Simulation summary

At the r2SCAN on r2SCAN+rVV10 geometries level, an Al atom (bonded to 3 Cl, and to O of the surface) of intact adsorbed AlCl3 on OH/H-terminated AlN(10-10) (one OH on each top-layer Al, one H on each top-layer N) (surface coverage 1.08 nm⁻²) (remark: the surface is metastable, as it has a lower form; a bond of the surface opens) shows a Bader charge of Al (ground state) of 2.42 e, a Bader charge of Al (with the core hole, counting its charge) of 2.68 e and an adsorbate's gain of Bader electrons with the core hole (which overstates the charge transfer) of 0.19. According to LAK on r2SCAN geometries, an O atom (bonded to 4 Zn; 3.42 Å from the defect) at an O vacancy (charge 0; the missing O was bonded to 2 In and 2 Zn; nearest metals In at 1.3 Å, Zn at 2.1 Å, In at 2.4 Å, Zn at 3.1 Å and Zn at 3.1 Å) in amorphous In-Ga-Zn-O (In:Ga:Zn = 2:1:3) (remark: such values missed their lab check; a learned potential made the glass) has a quadrupole coupling C_Q of ¹⁷O of 2.45 MHz. At the r2SCAN+rVV10//rev-vdW-DF2 level, the reaction Al(CH3)2* + MoO2I2* → Al(CH3)2I* + MoO2I* on Mo(111) (remark: the same calculation in rev-vdW-DF2 missed its lab check; a bond is so stretched that an adsorbate may be little more than its pieces; the barrier may be far too high, as the path may not begin at the reactant's lowest pose; the path's real top is probably higher; only an estimate, as no saddle converged) shows an activation barrier from the separately adsorbed reactants of 1.65 eV. According to DD-PBE0 on HSE06 geometries, Sr on Hf's site in HfO2 in Pca21 (charge -1, spin 1/2, about C1 symmetry, nucleus: Sr with 8 O at 2.32 to 3.04 Å, part of the defect, 2.33 Å from the atom with the most spin) (remark: this charge is never the stable one; the electron may be partly the host's own) has a quadrupole coupling eQVzz/h of ⁸⁷Sr of -57.2 MHz and a net spin on the atom (in its Voronoi cell) of 0.022 electrons. According to HSE06 hybrid DFT, a N-on-O antisite defect adjacent to a substitutional B impurity at the Si site (N_O–B_Si) in sinoite (disilicon dinitride oxide) (charge +1, spin 1/2, about C1 symmetry, nucleus: Si with 1 O at 1.60 Å and 3 N at 1.69 to 1.83 Å, 2.74 Å from the atom with the most spin) (remark: the isotropic part lacks core polarization) has a principal ²⁹Si hyperfine value (smallest in size) of -27.8 MHz, a principal ²⁹Si hyperfine value (middle in size) of -28.3 MHz and a principal ²⁹Si hyperfine value (largest in size) of -38.4 MHz. According to r2SCAN+rVV10//rev-vdW-DF2, cyclo-CH(CH2CH3)CH2CH2CH2CH2/RuAl(110) (Al/Ru termination) (remark: the same calculation in rev-vdW-DF2 missed its lab check on binding energies; the slab's lower magnetic state isn't used) has a harmonic free energy of adsorption at 10 Pa (200 °C) of 0.13 eV, a harmonic free energy of adsorption at 10 Pa (300 °C) of 0.41 eV and a harmonic free energy of adsorption at 10 Pa (400 °C) of 0.67 eV. At the r2SCAN+rVV10 level, the reaction Al* + F* + Zn(C2H5)2(g) → Al(C2H5)* + ZnF(C2H5)(g) at a top Al atom (originally bonded to 6 F) on 6-fold site of α-AlF3(01-12) (A = 1.92 nm² per surface cell) (remark: not checked against measurements) shows a reaction energy of the ligand's uptake of 0.88 eV. According to GGA-PBEsol, interstitial He at the 1/2⟨111⟩ screw dislocation in Ta in Im-3m (Burgers vector 1/2⟨111⟩, line along ⟨111⟩, one defect per 8.5 Å of line) (remark: the same calculation in r2SCAN missed its lab check) has a binding energy to the dislocation (positive if they attract) of 0.03 eV. At the rev-vdW-DF2//r2SCAN+rVV10 level, the etch step *Zn + *SH + HCl(g) → *Zn-Cl + H2S(g) (HCl turning SH into H2S; once the site has reacted with 1 HCl) on zb-ZnS(110), bare (A = 1.22 nm² per surface cell) (remark: not checked against measurements; a better way to the gas may need less; the product is barely a minimum) shows a desorption energy of the gaseous product of 0.14 eV. According to HSE06 ΔSCF on r2SCAN+rVV10 geometries, an O atom (in C2H3O2; bonded to C, and to Si of the surface; one of 2 alike) of reacted acetic acid (split into C2H3O2 (on C and Si) and H (on C)) on unterminated 4H-SiC(11-20) surface (surface coverage 0.93 nm⁻²) (remark: not checked against measurements; other products may be lower) has a core-level O 1s binding-energy shift (relative to O bonded to C in gaseous AcOH) of -1.66 eV. According to HSE06 on r2SCAN geometries, a Ga atom (bonded to 5 O; 2.62 Å from the defect) at an O vacancy with one H 3.6 Å away (charge -1; as H on metal; the missing O was bonded to 1 In and 2 Ga; the metals nearest to the vacant site are In at 1.5 Å, Ga at 1.7 Å, In at 2.5 Å, Ga at 3.0 Å and Ga at 3.3 Å) in In-Ga-O in the amorphous phase (In:Ga at. ratio 1:2) (remark: such values missed their lab check; a learned potential made the glass; metals trap two of the electrons, and in HSE06 such forms are almost never as stable as charge +1; the sign means little, as η is near 1) has a quadrupole coupling C_Q of ⁷¹Ga of 23.2 MHz. According to HSE06 ΔSCF on r2SCAN+rVV10 geometries, an N atom (in a molecule with no bond to the surface; bonded to N and C) of intact adsorbed benzotriazole on hydroxylated alpha-phase Al2O3 (0001) with 15.3 × 10¹⁴ bridging OH groups per cm² (surface coverage 0.73 nm⁻²) (remark: not checked against measurements) has a core-level N 1s binding-energy shift (relative to N bonded to N and C in gaseous benzotriazole) of -1.19 eV. At the r2SCAN meta-GGA level, an H atom (of a hydroxyl; nearest O at 0.987 and 1.75 Å; its O has Ga at 1.93 Å (which has 5 O), In at 2.23 Å (6 O)) at interstitial H (charge +1; as a hydroxyl; nearest metals Ga at 2.4 Å, In at 2.6 Å, Ga at 2.7 Å, Ga at 3.1 Å and Ga at 3.2 Å) in amorphous In-Ga-Zn oxide (In:Ga:Zn = 3:2:1) (remark: such values missed their lab check, which had only other elements; a learned potential made the glass; includes a lasting rearrangement of the glass) shows a quadrupole coupling C_Q of ²H of 0.226 MHz and a field-gradient asymmetry η of 0.10. According to r2SCAN meta-GGA, an O atom (bonded to 2 Ga and 2 Zn; to 2 Ga and 1 Zn without the defect; 3.18 Å from the defect) at an O vacancy (charge 0; the missing O was bonded to 4 Zn; nearest metals Zn at 1.6 Å, Zn at 1.7 Å, Zn at 1.8 Å, Zn at 1.8 Å and Ga at 3.5 Å) in amorphous In-Ga-Zn-O (In:Ga:Zn = 1:1:4) (remark: not checked against measurements; a learned potential made the glass; with the core hole its sign may differ) has an initial-state O 1s binding-energy shift (relative to its element's mean in the defect-free film) of 0.37 eV and an initial-state O 1s binding-energy shift (relative to the same atom without the defect) of -0.01 eV. At the HSE06 on r2SCAN+rVV10 geometries level, wurtzite AlN with Sr on 25% of the cation sites and Sn on 25% of the cation sites (stress-free, one quasi-random Al24Sr12Sn12N48 cell, lowest unconstrained path found for polarization reversal in 48 formula units) shows a calculated band gap (at the transition state) of 1.38 eV. According to HSE06 on r2SCAN geometries, a Zn atom (bonded to 4 O; 3.27 Å from the defect) at an O vacancy holding one H (charge -1; as H on metal; the missing O was bonded to 1 Ga and 3 Zn; nearest metals Zn at 1.7 Å, Ga at 1.8 Å, Zn at 2.1 Å, Zn at 2.1 Å and Ga at 3.4 Å) in amorphous In-Ga-Zn-O (In:Ga:Zn = 1:3:6) (remark: such values missed their lab check; a learned potential made the glass; it may ionize in a larger cell; metals trap two of the electrons, and in HSE06 such forms are almost never as stable as charge +1) has a quadrupole coupling C_Q of ⁶⁷Zn of -18.9 MHz. At the optB88-vdW//rev-vdW-DF2 level, AlH(CH3)2* dissociation to Al(CH3)2* and H* on the Al/Ir-terminated IrAl(110) surface at a preadsorbed Cl coverage of 7.8 nm⁻² (lateral cell area: 1.02 nm²) (remark: the same calculation in rev-vdW-DF2 missed its lab check on clean surfaces' barriers; the saddle has no imaginary mode on a rigid slab; the layer rearranges into a higher form than its reference, and a lower one may exist; the saddle is mainly another motion than the bond's breaking) shows a reverse activation barrier from the separately adsorbed products of 0.62 eV. At the GGA-PBEsol level, the band of the antisymmetric C-H stretch of CH3 bonded to Si (6 modes per cell) at the reacting site before the step O-SiMe3* + Sn(NMe2)4 → O-Sn(NMe2)3* + SiMe3(NMe2) (earlier: SiMe3(NMe2) binds at O-H and loses NMe2 as HNMe2) on hydroxylated (101) face of α-cristobalite SiO2 with 4.9 OH nm⁻² present as single silanols (A_cell = 1.6 nm²) (remark: not checked against measurements) shows an infrared intensity (per cell, field normal to the surface) of 7.8 km/mol. At the HSE06-D3//r2SCAN+rVV10 level, acetic acid adsorbed on bare rutile GeO2(110) (coverage 0.93 per nm², reacted: split into C2H3O2 (on Ge) and H (on O), 1 O-H bond opened) (remark: depends on the slab's thickness; other products may be lower) shows a reactive adsorption energy from the gas (negative if exothermic) of -2.57 eV. According to LAK ΔSCF on r2SCAN geometries, the O atom (of those within 4 Å) whose 1s level changes most at an O vacancy (charge 0) in amorphous In-Ga-Zn-O (In:Ga:Zn = 2:1:2) (remark: not checked against measurements; a learned potential made the glass; some sites may ionize in a larger cell; some sites include a lasting rearrangement of the glass) has a core-level O 1s binding-energy shift (relative to its element's mean in the defect-free film, mean over 27 sites) of -0.01 eV, a core-level O 1s binding-energy shift (relative to its element's mean in the defect-free film, lowest of 27 sites) of -0.52 eV, a core-level O 1s binding-energy shift (relative to its element's mean in the defect-free film, highest of 27 sites) of 0.48 eV, a scatter (1σ) of the core-level O 1s binding-energy shift (over 27 sites) of 0.26 eV and a core-level O 1s binding-energy shift (relative to its element's mean in the defect-free film, mean over the 5 sites where it's bonded to 2 In, 1 Ga and 1 Zn) of 0.05 eV. According to r2SCAN+rVV10//rev-vdW-DF2, dissociation of adsorbed BH2OC(CF3)(CHC(CF3)(O)) into adsorbed BHOC(CF3)(CHC(CF3)(O)) and an adsorbed H atom on the (111) surface of Ir (remark: not checked against measurements; a bond is so stretched that an adsorbate may be little more than its pieces; a lower, chelated state may have been missed) has a reaction energy (each species adsorbed separately) of -0.17 eV. At the rev-vdW-DF2 level, the band of the C-C stretch of CH bonded to two C and Ru (mixed with the bend of CH bonded to two C and Ru; the higher in wavenumber of 2 such; one mode per cell) at the reacting site after the step Ru(chd)(CO)3 → Ru(chd)(CO)2* + CO (chd = 1,3-cyclohexadiene) on β-Si3N4(0001) with 6.0 NH2/nm² and 6.0 NH/nm² (A_cell = 1.5 nm²) (remark: such values missed their lab check in r2SCAN+rVV10; the product may have lower forms) shows a harmonic wavenumber of 1424 cm-1. According to DD-r2SCAN, interstitial F adjacent to a S substitutional (F_i–S_Ge) in diamond-cubic germanium in No. 227 (global-minimum configuration found for each charge state) has a lowest principal value of the elastic dipole (positive if it expands the crystal) (charge +1, Fermi level at the valence band top) of 4.5 eV, a middle principal value of the elastic dipole (positive if it expands the crystal) (charge +1, Fermi level at the valence band top) of 4.5 eV and a highest principal value of the elastic dipole (positive if it expands the crystal) (charge +1, Fermi level at the valence band top) of 8.7 eV. At the RPBE-D3(0) on r2SCAN+rVV10 geometries level, one C atom on free-standing pristine monolayer 1H-MoS2 (remark: r2SCAN+rVV10 missed the one such barrier measured; bonds of the sheet break open; a trap on the path costs more to leave; only between two bound sites, not for getting free; partly strain, at r2SCAN+rVV10's lattice constant) shows a barrier to pass through the sheet from where it lands of 0.57 eV. At the HSE06 hybrid DFT level, a substitutional Na impurity at the Mg site adjacent to a substitutional Na impurity at the Mg site (Na_Mg–Na_Mg) in B1 magnesium monoxide (charge -1, spin 1/2, about C2v symmetry, nucleus: Mg with 6 O at 2.07 to 2.19 Å, 2.19 Å from the atom with the most spin, mean of 2 alike) (remark: HSE06, which gave the structure, may spread the hole too far; the isotropic part lacks core polarization) shows an isotropic ²⁵Mg hyperfine coupling a of 1.80 MHz and an axial ²⁵Mg hyperfine coupling b (A∥ = a + 2b) of -0.23 MHz. According to LAK on r2SCAN geometries, germanium-doped cubic BN (space group F-43m), 1.56% N-site substitution, 1.3×10²¹ cm⁻³ (ordered neutral dopants, r2SCAN lattice parameters of the pristine host, site symmetry 3m, spin-orbit coupling neglected) (remark: not checked against measurements; another form is close in energy, and other methods may prefer it) has a calculated mean energy of the second-lowest minority-spin impurity band in the gap (above the valence band edge) of 3.02 eV, a calculated bottom of the second-lowest minority-spin impurity band in the gap (above the valence band edge) of 2.78 eV, a calculated top of the second-lowest minority-spin impurity band in the gap (above the valence band edge) of 3.25 eV, a filling of the second-lowest minority-spin impurity band in the gap of 0.0 %, a share on Ge of the second-lowest minority-spin impurity band in the gap of 36 % and a share on Ge's neighbors of the second-lowest minority-spin impurity band in the gap of 30 %. At the r2SCAN+rVV10 level, Mn_6/WC(0001)-W (clean surface, W-terminated) (lowest-energy 3D or upright configuration) (remark: the heaped form may be barely stable, or a saddle) shows a shortest Mn-Mn distance within the cluster of 2.42 Å, a shortest distance to a surface W atom of 2.65 Å, a net Bader charge on the cluster of 0.73 e, a net Hirshfeld spin moment on the cluster of 16.4 μB and an adhesion energy against the free cluster frozen in this shape (positive if bound) of 12.86 eV. According to ωB97M-V/SMD//B3LYP-D4 with no outer waters, the aqueous conversion of [Zn(C5H7O2)2(H2O)2] (octahedral, singlet, ligand bound by 4 carbonyl O) to [Zn(C5H7O2)2(H2O)] (trigonal bipyramidal, singlet, ligand bound by 4 carbonyl O) (balanced by liquid water; ligand, in any protonation state: acetylacetonate) (remark: not checked against measurements) has a standard Gibbs energy change at 25 °C of -2.1 kJ/mol. At the ωB97X-D3(BJ) level, Rh(acac) + SiHCl3 → RhH(SiCl3)(acac) (oxidative addition, gas phase) (acac: acetylacetonate) (remark: the bond is only partly broken in the product) shows a Si-H distance (broken bond, in the product) of 1.81 Å, a Si-H Mayer bond order (broken bond, in the product) of 0.39, a Rh-Si distance (new bond in the product) of 2.15 Å, a Rh-Si Mayer bond order (new bond in the product) of 1.05, a Rh-H distance (new bond in the product) of 1.60 Å and a Rh-H Mayer bond order (new bond in the product) of 0.58. According to RPBE+D4, Cl at the coincidence interface of Mo(110) with two sheets of graphene (one solute atom per 1.12 nm², matched at 16:22 surface cells, rotated by 6.2°, graphene strained by -0.1% and -2.6%) (remark: not checked against measurements; an idealized interface, with no sites tried inside the graphene; a lower, rearranged form isn't counted; its dispersion energy is unsure; its electronic state is unsure) has a segregation energy from a substitutional site in bulk Mo (negative if bound) (most stable site) of -3.31 eV. According to HSE06 on r2SCAN geometries, an In atom (neighbours O at 2.04, 2.05, 2.09, 2.10 and 2.45 Å; nearest metal Ga at 2.92 Å; 2.27 Å from the defect) at an O vacancy (charge +2; the missing O was bonded to 2 In and 1 Ga; nearest metals Ga at 1.7 Å, In at 2.1 Å, In at 2.3 Å, In at 3.2 Å and Ga at 3.3 Å) in amorphous In-Ga-Zn-O (In:Ga:Zn = 3:1:1) (remark: such values missed their lab check, which had only other elements; a learned potential made the glass) has a quadrupole coupling C_Q of ¹¹⁵In of 201 MHz and a field-gradient asymmetry η of 0.45. According to PBEsol ΔSCF on r2SCAN+rVV10 geometries, a surface Ti atom (bonded to 5 N, and to C of the adsorbate; 0.1 Å above the adsorbate-free surface's top heavy atom) beside intact adsorbed CH3 on clean TiN(100) slab (surface coverage 0.86 nm⁻²) (remark: its lab check passed, but had no case like this; its calibration, in a metal, may not carry over) has a core-level Ti 2p3/2 binding energy (from the Fermi level, calibrated to one measured line) of 455.03 eV.